O at an interstitial site in a-InGaZnO4, at a site where it rests at charge 0 as a peroxide ion, with O bonded to In at 2.22 Å, and O bonded to Ga at 1.92 Å, Ga at 2.08 Å, In at 2.39 Å
functional: HISS
remark: a learned potential made the glass; not checked against measurements, and a related check on crystals missed; a single hole may be bound too weakly; one site in one model; includes a lasting rearrangement of the glass
effective U of the defect: -0.25 eV

interstitially incorporated C close to where the SiO2 film meets the 4H-SiC(11-20) substrate, 4.7 Å into the amorphous SiO2 from interface 1, bonded to 2 O + 1 Si at charge +2, bonded to 1 O + 2 Si at charge -2
functional: DFT-HSE06
remark: one site in one model; includes a wider rearrangement of the stack; not converged with the cell's size; this method missed its lab check
effective U for charge state -1: 1.00 eV